Simulation summary

formula & space group & case & theory & remark & result \\
\hline
corundum (Al$_{2}$O$_{3}$) & - & vacancy–carbon complex (VO–CO), net magnetization 1 μB (q = +3), 0 μB (q = +2) & HISS & it has rearranged away from the named sites; one charge is never the lowest (negative U); such values missed their lab check & Franck–Condon energy E$_{FC}$ in final charge state +3, from the ground-state geometry of initial charge state +2 1.64 eV; HR factor, q = +3, starting at the q = +2 geometry 24; accepting-mode phonon energy ħΩ for charge state +3, along the +3/+2 configuration coordinate 62 meV; Franck–Condon energy E$_{FC}$ in final charge state +2, from the ground-state geometry of initial charge state +3 1.70 eV; HR factor, q = +2, starting at the q = +3 geometry 25; accepting-mode phonon energy ħΩ for charge state +2, along the +3/+2 configuration coordinate 62 meV \\
V_O near the interface of HfO$_{2}$/SiO$_{2}$ on Si$_{0.75}$Ge$_{0.25}$(001) pseudomorphically strained to Si & - & 0.9 Å into the amorphous SiO$_{2}$ from interface 1, the upper (001) face of Si$_{0.75}$Ge$_{0.25}$ against SiO$_{2}$, at a site bonded to 2 silicon atoms & DFT-HSE06 & one site in one model; shallow levels aren't counted & lowest-energy charge state over the entire Si$_{0.75}$Ge$_{0.25}$ bandgap 0.00 e \\
clean hexagonal La$_{2}$O$_{3}$(0001) & - & O atom (bonded to Ru, and to La of the surface; one of 3 alike) of intact adsorbed RuO4, areal coverage of 0.83 per square nanometer & r2SCAN on r2SCAN+rVV10 geometries & a little less sure, as it converged slowly & Bader charge of O with the core hole (hole charge included) -0.53 e; gain in QTAIM electron population of the adsorbate due to the core hole (exaggerates the charge transfer) 0.59 \\
tetragonal WSi$_{2}$ & #139 & calcium on the tungsten site (CaW) & DFT-r2SCAN & not checked against measurements; may not be converged with the cell's size & dissolution energy of Ca with elemental bulk Ca and W as reference states 4.12 eV \\
a single Pt adatom on monolayer MoSe2 & - & - & transition-state theory on r2SCAN+rVV10 & this method missed its lab check on barriers & single-path hopping rate in the most favorable direction at 25 °C 18 s⁻¹; single-path hopping rate in the most favorable direction at 100 °C 3600 s⁻¹; single-path hopping rate in the most favorable direction at 250 °C 1.5e+06 s⁻¹; single-path hopping rate in the most favorable direction at 400 °C 4.2e+07 s⁻¹ \\
w-AlN & - & lithium–carbon complex (LiAl–CN), charge -2, spin 1/2, about C3v symmetry, nucleus: Al with 4 N at 1.87 to 1.90 Å, 4.25 Å from the atom with the most spin, mean of 6 alike & DD-PBE0 on HSE06 geometries & - & ²⁷Al C$_{Q}$ 2.21 MHz; site spin magnetisation (Voronoi-cell integration) 0.002 electrons \\
AlAs (space group F-43m) doped with 6.8×10²⁰ cm⁻³ Si occupying 3.12% of the As sublattice & - & periodic neutral impurities, r2SCAN lattice of the undoped host, spin-orbit coupling neglected & TASK on r2SCAN geometries & not checked against measurements & shift caused by doping in the lowest of the levels split from the top of the valence band -0.403 eV; weight of the lowest split VBM level in the spectral function 16 %; energy of the second-lowest VBM-derived level in the doped crystal relative to the undoped VBM 0.184 eV; spectral weight of the second-lowest sublevel of the split valence band edge 83 % \\
single Cd atom on freestanding 1H-WS$_{2}$ monolayer with two adjacent S column vacancies (four S atoms missing) & - & adsorbed state, 77-atom supercell of the sheet & r2SCAN+rVV10 & - & highest occupied level relative to vacuum on the atom side -5.20 eV; lowest unoccupied eigenvalue aligned to the electrostatic vacuum potential on the atom's side -4.57 eV \\
amorphous mixed oxide of indium, gallium and zinc in the atomic proportions 3:2:1 & - & O atom (of a hydroxyl; neighbours In at 2.12 Å (which has 6 O), In at 2.26 Å (6 O); H at 0.976 Å; 0.98 Å from the defect) at interstitial H (charge +1; as a hydroxyl; nearest metals Ga at 2.5 Å, In at 2.6 Å, In at 2.7 Å, In at 2.8 Å and In at 2.8 Å), broadened by 1 eV, energy scale aligned to the experimental peak of ZnO & r2SCAN with a full core hole & such values missed their lab check; a learned potential made the glass & X-ray absorption onset E$_{onset}$ at the O K edge (0.25 Mb criterion) 533.48 eV; center of gravity of the O K-edge absorption from 528 to 548 eV 539.36 eV; energy position of peak 1 of 3 in the O K-edge X-ray absorption near-edge structure 536.4 eV; O K-edge XAS peak position (peak 2 of 3) 539.6 eV; energy position of peak 3 of 3 in the O K-edge absorption spectrum 546.4 eV \\
interstitial O near the interface of amorphous Hf0.5Zr0.5O2 on amorphous SiO2 & - & 4.0 Å into the amorphous Hf0.5Zr0.5O2 from interface 1, bonded to 3 Hf + 1 O at charge +2, bonded to 1 Hf + 1 Si at charge -2, Fermi level at the VBM of amorphous Hf0.5Zr0.5O2, against O2 molecules & DFT-HSE06 & one site in one model; includes a wider rearrangement of the stack; the defect moves or rebonds away from this site; not converged with the cell's size; not checked against measurements & formation energy of the defect with charge q = +2 0.29 eV; formation energy of the defect with charge q = +1 1.05 eV \\
outward diffusion of H at the Rh(100) surface & - & the most weakly bound atom of an adsorbed layer of 10.4 H atoms/nm² (6 per cell), with the others left on the surface, from its most stable site 2.15 to 4.3 Å deep to that up to 2.15 Å deep, no tunneling & rev-vdW-DF2 + harmonic transition-state theory & not checked against measurements; the saddle leads to a state with another adatom moved & log10 k (k in s⁻¹) at 200 °C 7.2; log10 k (k in s⁻¹) at 300 °C 8.1; log10 k (k in s⁻¹) at 400 °C 8.8 \\
reaction CO* → C* + O* on Si-terminated HfSi(210) (axes b < c < a) & - & - & harmonic transition-state theory on optB88-vdW//rev-vdW-DF2 & the same calculation in rev-vdW-DF2 missed its lab check on barriers; the surface itself rearranges & log10(k$_{f}$/s⁻¹) at 200 °C -2.0; log10(k$_{f}$/s⁻¹) at 300 °C 0.6; log10(k$_{f}$/s⁻¹) at 400 °C 2.4; log₁₀(k_−1/s⁻¹), reverse step, per site with θ = 1 for each reacting adsorbate, T = 300 °C -9.0; log10 of the probability of reaction per surface impingement from the gas at 300 °C -4.0 \\
second transition state in the aqueous cleavage of the Ge-Ge bond of Ge(OH)2-Ge on an edge of a ten-atom cage cut from germanium and capped with H, as on a (100) face (a cluster model of germanium) by OH⁻ & - & 3 further explicit waters, etchant at 1 mol/L, associative path; at this point: Ge-Ge breaks & ωB97M-V/SMD//B3LYP-D4 & - & Ge-Ge Wiberg bond order (bond to the leaving group) 0.26; IAO atomic charge at the Ge centre 1.25 e; IAO atomic charge on the departing Ge atom -0.35 e \\
DB_In (back bonds to 2 As + 1 O) near the Al$_{2}$O$_{3}$/InAs interface on the In-terminated (001) face of InAs & - & 0.7 Å into the InAs from interface 2, the lower cation-terminated (001) face of InAs against Al2O3, total charge 0, reaction: among the atoms of In• + HF, a step that breaks In-As and F-H and forms In-O, In-H and Al-F & HISS & one path at one site in one model; a more direct path may be much lower; not checked against measurements & energy of the transition state with respect to the neutral dangling bond plus free HF 1.19 eV \\
cleavage of the SiHF-Si back bond (the Si-Si bond) by aqueous HF$_{2}$⁻ and NH$_{4}$⁺ on an edge of a ten-atom Si cluster capped with H, representing a Si(100) face & - & reactants plus 3 explicit H2O, preformed etchant complex conc. 1 M, associative mechanism & r2SCAN-D4/SMD//B3LYP-D4 & this method missed its lab check & free energy of activation ΔG$_{act}$ (25 °C, max. rise from reactants or any prior minimum) 59.9 kJ mol⁻¹; log10 of the Eyring rate constant per bond (s⁻¹) at 25 °C and 1 M preassociated etchant 2.3 \\
single Ta adatom at a square-microfacet (A-type) step on the Au(111) surface & - & - & DFT-PBEsol & the same calculation in r2SCAN+rVV10 missed its lab check on metal adatoms; the adatom is metastable, as it's lower once it enters or rearranges the surface & adsorption energy at the step foot, relative to the free atom (negative = bound) -6.637 eV \\
hydrogenated amorphous silicon carbide (SiC:H) with 42% H (modelled as Si40C44H60) & - & reaction Si-CH3 + CH3OH → Si-OCH3 + CH4 of one molecule with one Si-CH3 bond, at one 1.89 Å bond picked for a low product, with the attacked Si bonded to 4 C, and the leaving C to 3 H and 1 Si at angles of 104°, 109° and 122° to the bond & PBE0-D3(BJ) on r2SCAN+rVV10 geometries & the same calculation in r2SCAN+rVV10 missed its lab check on reaction energies; the glass is a bond-switching model & ΔE$_{r}$ (free gas + empty glass → reacted glass + free gaseous byproduct, < 0 if favorable) -1.35 eV \\
rutile GeO2 & P42/mnm & Zn on Ge's site, charge 0, spin 1, about Cs symmetry, nucleus: Zn with 6 O at 1.94 to 2.09 Å, part of the defect, 2.09 Å from the atom with the most spin & DFT-HSE06 & the isotropic part lacks core polarization & ⁶⁷Zn A-tensor principal value closest to zero -11.0 MHz; middle ⁶⁷Zn A-tensor principal value (ordered by magnitude) -41.1 MHz; ⁶⁷Zn HFC tensor eigenvalue of greatest magnitude -45.5 MHz \\
cubic RuTi & #221 & chlorine interstitial ($\mathrm{Cl_{i}}$), most stable position, Cl coordination: 2 Ru + 4 Ti, Cl precursor: HCl, by-product: H$_{2}$ & RPBE on rescaled r2SCAN geometries & not checked against measurements & solution energy E$_{sol}$ excluding zero-point energy 6.04 eV; E$_{sol}$ incl. r2SCAN ZPE 6.07 eV \\
metathesis reaction ScBr$_{3}$ + Ga(CH$_{3}$)$_{3}$ → Sc(CH$_{3}$)Br$_{2}$ + Ga(CH$_{3}$)$_{2}$Br in the gas phase & - & - & collision-limit rate theory on PBE0-D3(BJ)//ωB97X-D3(BJ) & not checked against measurements; no saddle was found, and the real rate may be far lower & log10 k$_{∞}$ at 100 °C (upper limit, k$_{∞}$ in cm³ molecule⁻¹ s⁻¹) -16.1; log10 k$_{∞}$ at 200 °C (upper limit, k$_{∞}$ in cm³ molecule⁻¹ s⁻¹) -14.4; log10 k$_{∞}$ at 300 °C (upper limit, k$_{∞}$ in cm³ molecule⁻¹ s⁻¹) -13.2; log10 k$_{∞}$ at 400 °C (upper limit, k$_{∞}$ in cm³ molecule⁻¹ s⁻¹) -12.4 \\
amorphous mixed oxide of indium, gallium and zinc in the atomic proportions 1:1:2 & - & O atom (bonded to 3 In; to 4 In without the defect; 3.74 Å from the defect) at interstitial H (charge +1; as a hydroxyl; nearest metals Ga at 2.4 Å, Zn at 2.5 Å, Ga at 2.7 Å, Zn at 2.8 Å and In at 2.9 Å) & DFT-r2SCAN & not checked against measurements; a learned potential made the glass; without the cell's charged background, about 0.2 eV higher per unit of positive charge; with the core hole its sign may differ & initial-state O 1s core-level shift (CLS) from the mean O binding energy in the defect-free film -0.44 eV; change in the atom's initial-state O 1s binding energy on introducing the defect 0.28 eV \\
layered hexagonal AlN co-doped with 4.17 cat% Li and 8.33 cat% Si, held flat & - & no applied stress, one SQS realization with cell contents Al$_{42}$Si$_{4}$Li$_{2}$N$_{48}$ & r2SCAN+rVV10 & - & Al effective coordination number 4.7; average bond distance of Al to its bonded neighbors 1.940 Å; Si effective coordination number 4.4; average bond distance of Si to its bonded neighbors 1.821 Å; Li effective coordination number 4.7; average bond distance of Li to its bonded neighbors 2.055 Å \\
5-fold site on the ScF$_{3}$(100) surface & - & ligand transfer F* + SiCl4 → Cl* + SiFCl3, which hands Cl to a top Sc atom (originally bonded to 5 F), simulation cell with a 1.62 nm² cross-section parallel to the surface & transition-state theory on rev-vdW-DF2//r2SCAN+rVV10 & r2SCAN+rVV10 missed its lab check on barriers & log10 of the rate in s⁻¹ at which a free site reacts over the barrier with the gas at 1 Torr, 150 °C 1.6; log10 of the rate in s⁻¹ at which a free site reacts over the barrier with the gas at 1 Torr, 250 °C 1.3; log10 of the rate in s⁻¹ at which a free site reacts over the barrier with the gas at 1 Torr, 350 °C 1.2; log10 of the unimolecular rate constant in s⁻¹ at 150 °C, adsorbed state to transition state 7.5; log10 of the unimolecular rate constant in s⁻¹ at 250 °C, adsorbed state to transition state 8.3; log10 of the unimolecular rate constant in s⁻¹ at 350 °C, adsorbed state to transition state 8.8 \\
In-Zn-O in the amorphous phase (In:Zn at. ratio 2:1) & - & O atom (bonded to 3 In and 1 Zn; 3.68 Å from the defect) at an O vacancy holding one H (charge +1; as H on metal; the missing O was bonded to 3 In; nearest metals In at 2.1 Å, In at 2.2 Å, In at 2.5 Å, Zn at 3.1 Å and Zn at 3.1 Å) & HSE06 on r2SCAN geometries & such values missed their lab check; a learned potential made the glass & oxygen-17 quadrupolar coupling C_Q 4.08 MHz \\
interstitially incorporated O$_{2}$ molecule in amorphous indium-zinc oxide (In:Zn molar ratio of 1:1) & - & mean over sites next to voids & DD-PBE0 & a learned potential made the glass; not checked against measurements, and a related check on crystals missed & effective U of the defect 0.23 eV \\
monoclinic ZrO2 & P21/c & Ga on Zr's site next to Ti on Zr's site, charge 0, spin 1/2, about C1 symmetry, nucleus: Zr with 7 O at 2.05 to 2.23 Å, 2.15 Å from the atom with the most spin & DD-PBE0 on HSE06 geometries & not checked against measurements; a lower, rearranged state exists & ⁹¹Zr nuclear quadrupole coupling constant (NQCC) -31.6 MHz \\
wurtzite GaN & #186 & fluorine–zinc complex ($\mathrm{F_{i}}$–$\mathrm{Zn_{Ga}}$), charge -1, Cs symmetry, local vibrational mode: the 3rd highest of 6, mostly of atoms other than the defect's F & HSE06 at r2SCAN's lattice & may lie within the host's longitudinal optical band & harmonic vibrational wavenumber 753 cm-1 \\
Pt(CH3)3Cp adsorbed on Si-terminated PtSi(011) (axes b < a < c) precovered with 5.7 I per nm² & - & 1.58 nm² of surface per periodic cell & rev-vdW-DF2 & this method missed its lab check on clean surfaces & formation energy (against Pt(CH3)3Cp(g)) -0.43 eV \\
uncovered (110) face of molybdenum & - & C atom (bonded to O and Co, and to 3 Mo of the surface; one of 4 alike) of intact adsorbed dicobalt hexacarbonyl tert-butylacetylene, areal coverage of 0.65 per square nanometer & PBEsol ΔSCF on r2SCAN+rVV10 geometries & its lab check passed, but had no case like this; partly dissociated, with a bond stretched by over 18% & C 1s binding energy (referenced to the Fermi level, calibrated to one measured line) 284.88 eV \\
AlSb (space group F-43m) doped with 2.7×10²⁰ cm⁻³ Ge occupying 1.56% of the Sb sublattice & - & periodically repeated neutral impurity, at the pure host's r2SCAN+rVV10 lattice constants, SOC not included & LAK on r2SCAN geometries & not checked against measurements & hole–dopant scattering potential (rms matrix element × cell volume) for states 0.44 Å⁻¹ apart and 0.16 eV from the band edge 40 eV Å³ \\
amorphous HfO2 on amorphous InGa3Zn2O8 & - & O atom (bonded to 1 Sn at 1.92 Å, 1 Ga at 1.92 Å and 1 In at 2.07 Å; bonded to the added Sn; 2.3 Å into the amorphous InGa3Zn2O8 from the interface) at Sn on Ga's site with added H (charge +2; 2.3 Å into the amorphous InGa3Zn2O8 from the interface) in a stack & PBEsol ΔSCF on HSE06 geometries & atoms' shifts narrowly missed their lab check; one small model of the interface; includes a wider rearrangement of the stack; atoms move off their sites & O 1s binding energy shift relative to the average inside the defect-free amorphous InGa$_{3}$Zn$_{2}$O$_{8}$ -0.07 eV; initial-state contribution to the O 1s core-level shift relative to the mean line position inside defect-free amorphous InGa$_{3}$Zn$_{2}$O$_{8}$ -0.13 eV; O 1s binding energy shift arising from final-state effects, relative to the average line inside the amorphous InGa$_{3}$Zn$_{2}$O$_{8}$ in the absence of the defect 0.06 eV \\
W(110)(2×1)-O at half-monolayer coverage, threefold-hollow sites & - & recoil ejection of W from the surface, W launched straight out along the surface normal, 10×W-W + 1×W-O bonds, 1.20 Å under the highest atom, A = 1.13 nm², T = 0 K & r2SCAN molecular dynamics & not checked against measurements; the free atom's calculated spin isn't the real one's & estimated kinetic energy remaining in the outward motion of W once free of the surface, given a recoil of 11.22 eV 0.34 eV; estimated kinetic energy remaining in the outward motion of W once free of the surface, given a recoil of 12.87 eV 1.55 eV; estimated kinetic energy remaining in the outward motion of W once free of the surface, given a recoil of 14.25 eV 2.20 eV \\